crystal, space group, theory, remark, result
(10-10) Hf2AlN MAX phase surface, -, DFT (r2SCAN), -, surface energy 1.74 J/m²
ScZr4Ir2Cu3Sn5, "C2, #5", DFT (r2SCAN), -, bulk modulus 121 GPa
Zr8TiNbZn2Sb4, "C2, #5", r2SCAN+rVV10, the magnetic order is undecided, largest atomic moment 0.33 μB; magnetisation 0.00 T; size of the spin polarisation at Fermi level 0.00 %; lead of parallel spins over the best other order -1 meV per magnetic atom
Ca2Zr4Ta4C9, R-3m, DFT (r2SCAN), -, net moment 0.00 μB per atom